Computed values

Within HSE06 at r²SCAN's lattice, C on O's site next to interstitial Cu in α-Al2O3 (space group R-3c) (charge 0, C1 symmetry) is found to have a mean separation of the defect's carbon atom from 3 neighbouring aluminum atoms of 1.919 angstrom.